Computed values

HSE06 predicts that Sr₄TeS₃ (Pm3̄m) (remark: doubtful: it includes the strain energy of another functional's geometry) has an energy of mixing from SrS and SrTe in the Fm-3m structure of 86.54 meV/atom.

LDA predicts that Sr₂TeS (P4/mmm) (remark: doubtful: it includes the strain energy of another functional's geometry) has an energy of mixing from SrS and SrTe in the Fm-3m structure of 104.1 meV/atom.